First-principles data

crystal	functional	remark	result
melt-quenched amorphous 44.9La₂O₃·37.7TiO₂·17.4SrO	r²SCAN with HSE06's shift	a learned potential made the glass	computed optical band gap (Tauc) 4.76 eV; refractive index at 633 nm 2.071
melt-quenched amorphous 26.9Li₂O·46.2SiO₂·20.8B₂O₃·6.2Al₂O₃	r²SCAN+rVV10	a learned potential made the glass	ρ 2.271 g cm⁻³; Young modulus 57.3 GPa; mean coordination of the cations 3.77; mean bond length ⟨d⟩ 1.731 Å; E_form -2.73 eV atom⁻¹
non-crystalline LaHfON (36.1 at.% La, 4 at.% Hf, 55.1 at.% O and 4.8 at.% N)	r²SCAN with HSE06's shift	a learned potential made the glass	computed optical band gap (Tauc) 3.50 eV; refractive index at 633 nm 2.142
melt-quenched amorphous Ge₇Te₄₃Se₅₀	r2SCAN	a learned potential made the glass	ε(0) 21.7
melt-quenched amorphous Si₀.₅₂Al₀.₃₁Zr₀.₁₇O₀.₇₀₃N₀.₇₆₁	r²SCAN+rVV10	a learned potential made the glass	ρ 3.478 g cm⁻³; Young modulus 171 GPa; mean coordination of the cations 4.48; mean bond length ⟨d⟩ 1.860 Å; E_form -2.11 eV atom⁻¹
amorphous Fe62B29C9	r2SCAN	a learned potential made the glass	ρ 6.980 g cm⁻³; mean bond length ⟨d⟩ 2.354 Å; E_form 0.0639 eV atom⁻¹
a-Co₅₁Fe₂₇B₂₂	r2SCAN	a learned potential made the glass	ρ 7.936 g cm⁻³; average atomic coordination 12.1; mean bond length ⟨d⟩ 2.414 Å; E_form -0.000938 eV atom⁻¹
amorphous Si95Al5 oxynitride with 16% N	r²SCAN with HSE06's shift	a learned potential made the glass	computed optical band gap (Tauc) 5.32 eV; refractive index at 633 nm 1.537
melt-quenched amorphous Ge₁₆P₁₅Te₃₄Se₃₅	r2SCAN	a learned potential made the glass	ε(0) 13.9
melt-quenched amorphous Ge₃₅Se₂₆S₃₉	r2SCAN	a learned potential made the glass	ε(0) 7.51
melt-quenched amorphous 56ZnO·44SnO₂	r²SCAN with HSE06's shift	a learned potential made the glass	refractive index at 633 nm 2.076
melt-quenched amorphous Ta₀.₄₅Si₀.₃₅Mg₀.₂O₁.₀₁₂N₀.₆₇₅	r2SCAN	a learned potential made the glass	E_form -2.099 eV atom⁻¹
melt-quenched amorphous Ge₃₆Sb₁₄S₅₀	r2SCAN	a learned potential made the glass	ε(0) 17.5
a-W₄₅Al₂₈Nb₂₇	r2SCAN	a learned potential made the glass	ρ 11.50 g cm⁻³; average atomic coordination 12.4; mean bond length ⟨d⟩ 2.877 Å; E_form 0.117 eV atom⁻¹
melt-quenched amorphous 73.4SiO₂·26.6B₂O₃	r²SCAN+rVV10	a learned potential made the glass	ρ 2.081 g cm⁻³; Young modulus 43.6 GPa; mean coordination of the cations 3.58; mean bond length ⟨d⟩ 1.530 Å; E_form -2.80 eV atom⁻¹
melt-quenched amorphous 50ZnO·30GeO₂·20WO₃	r²SCAN+rVV10	a learned potential made the glass	ρ 5.500 g cm⁻³; Young modulus 70.6 GPa; mean coordination of the cations 4.53; mean bond length ⟨d⟩ 1.888 Å; E_form -1.84 eV atom⁻¹
melt-quenched amorphous B₀.₃₈Si₀.₃₂Al₀.₃O₀.₆₆₄N₀.₆₆₄	r²SCAN with HSE06's shift	a learned potential made the glass	computed optical band gap (Tauc) 5.17 eV; refractive index at 633 nm 1.793
amorphous Ge50Sb20S30	r²SCAN with HSE06's shift	a learned potential made the glass	refractive index at 1550 nm 4.487
amorphous Ge25Se48Te27	r²SCAN with HSE06's shift	a learned potential made the glass	refractive index at 1550 nm 2.830
amorphous Si62N18H14O6 at 2.112 g/cm³	r²SCAN+rVV10	a learned potential made the glass	Young modulus 88.9 GPa; average atomic coordination 3.60; mean bond length ⟨d⟩ 2.099 Å; E_form -0.386 eV atom⁻¹; mean normal stress (positive in compression) -2.0 GPa
melt-quenched amorphous 51SnO₂·29GeO₂·20WO₃	r2SCAN	a learned potential made the glass	ε(0) 11.9
melt-quenched amorphous Si₀.₅₇Al₀.₃Y₀.₁₃O₀.₇₁₄N₀.₇₁₄	r²SCAN+rVV10	a learned potential made the glass	ρ 3.338 g cm⁻³; Young modulus 169 GPa; mean coordination of the cations 4.40; mean bond length ⟨d⟩ 1.875 Å; E_form -2.17 eV atom⁻¹
amorphous C37Si36H27 at 2.465 g/cm³	r²SCAN with HSE06's shift	a learned potential made the glass; this method failed a lab check: refractive index	refractive index at 633 nm 2.456
amorphous Sb22Ge15Te50Se13	r²SCAN with HSE06's shift	a learned potential made the glass; this method failed a lab check: Tauc gap, between like materials	computed optical band gap (Tauc) 0.719 eV
melt-quenched amorphous Hf₀.₈Al₀.₂O₀.₇₆N₀.₇₆	r²SCAN+rVV10	a learned potential made the glass	ρ 9.020 g cm⁻³; Young modulus 171 GPa; mean coordination of the cations 5.60; mean bond length ⟨d⟩ 2.093 Å; E_form -2.61 eV atom⁻¹
melt-quenched amorphous 59.3HfO₂·34.9TiO₂·5.8La₂O₃	r2SCAN	a learned potential made the glass	ε(0) 22.3
melt-quenched amorphous Si₀.₇₁La₀.₂₉O₀.₇₄₂N₀.₇₄₂	r²SCAN+rVV10	a learned potential made the glass	ρ 4.088 g cm⁻³; Young modulus 119 GPa; mean coordination of the cations 4.91; mean bond length ⟨d⟩ 2.071 Å; E_form -2.23 eV atom⁻¹
amorphous Si77B23 oxynitride with 47% N	r2SCAN	a learned potential made the glass	ε(0) 5.57
melt-quenched amorphous 47.9TiO₂·22.7Ta₂O₅·29.4ZrO₂	r²SCAN with HSE06's shift	a learned potential made the glass	computed optical band gap (Tauc) 4.28 eV; refractive index at 633 nm 2.234
melt-quenched amorphous 96.9SiO₂·3.1La₂O₃	r²SCAN+rVV10	a learned potential made the glass	ρ 2.410 g cm⁻³; Young modulus 63.8 GPa; mean coordination of the cations 4.06; mean bond length ⟨d⟩ 1.672 Å; E_form -3.01 eV atom⁻¹
amorphous Cu55Zr31La14	r2SCAN	a learned potential made the glass	ρ 7.304 g cm⁻³; average atomic coordination 11.7; mean bond length ⟨d⟩ 2.949 Å; E_form -0.0406 eV atom⁻¹
a-Co₆₆Al₁₇Hf₁₇	r2SCAN	a learned potential made the glass	ρ 9.380 g cm⁻³; average atomic coordination 12.4; mean bond length ⟨d⟩ 2.643 Å; E_form -0.151 eV atom⁻¹